Calculated properties

monoclinic PaCs₂F₇ [#15], (001) surface, 3.5-Å-thick slab by HSE -> γ_surf 0.09 J/m²
hexagonal Ru₇Mo [#187], (112̄0) surface, 4.1-Å-thick slab by r2SCAN+SOC (remark: doubtful: it includes the strain energy of another functional's geometry) -> γ_surf 3.15 J/m²
monoclinic HfLi₂Na₂O₄ [#12], (001) surface, 6.1-Å-thick slab by BEEF-vdW (remark: doubtful: it includes the strain energy of another functional's geometry) -> γ_surf 0.50 J/m²
Mg2CdZn2Se5 [Imm2], (100) surface, 4.1 Å film by HISS (remark: doubtful: it includes the strain energy of another functional's geometry) -> γ_surf 0.35 J/m²